Computed values

CoNi3PbGe in P3m1
functional: MACE-MPA-0 (machine-learned potential)
lowest zone-centre optic mode frequency (negative when imaginary): 76.39 1/cm

monoclinic Pt3Fe8Ni in P2/m
functional: PET-OMat-S (machine-learned potential)
lowest zone-centre optic mode frequency (negative when imaginary): 66.14 1/cm

XeF4 in I4/m, at 2 GPa
functional: PET-OMAD-S+D3(BJ) (machine-learned potential)
lowest zone-centre optic mode frequency (negative when imaginary): 157.5 1/cm

α-KrF2 in I4/mmm, at 1 GPa
functional: r²SCAN+D3(BJ)
lowest zone-centre optic mode frequency (negative when imaginary): 152.9 1/cm

orthorhombic CuV2 in Fmmm
functional: PBEsol
lowest zone-centre optic mode frequency (negative when imaginary): 122.1 1/cm

Ba3As2Sb in P-62m
functional: PBEsol
lowest zone-centre optic mode frequency (negative when imaginary): 45.91 1/cm

hexagonal NiRh2Mo3 in P-6m2
functional: PBEsol
lowest zone-centre optic mode frequency (negative when imaginary): 71.29 1/cm

tetragonal PtCo2Mo in I4/mmm
functional: MACE-MPA-0 (machine-learned potential)
lowest zone-centre optic mode frequency (negative when imaginary): 129.3 1/cm